Simulation summary

According to binary-encounter-Bethe (BEB) theory on Hartree-Fock orbitals with an ωB97M-V threshold, gaseous CF4 (name: carbon tetrafluoride) (remark: not checked against measurements; its ionization threshold is unsure) has a total electron-impact ionization cross section at 500 eV of 3.50 Å² and a total electron-impact ionization cross section at 1000 eV of 2.26 Å².